Simulation summary

According to r2SCAN molecular dynamics, a recoiling Te atom in Sb2Te3 (tetradymite structure, bonded to 3 Sb, 140-atom cell at 0 K, at r2SCAN+rVV10's lattice, kicked along [-1 0.34 0.66 -0.45], 100° from pointing at a bonded neighbour, on a line that passes 1.7 Å from the Te atom 3.5 Å ahead, one trajectory after a recoil of 22.6 eV) (remark: an atom ends near the limit at which its site counts as vacant) has a number of antimony vacancies remaining of 1 and a number of tellurium vacancies remaining of 0.00.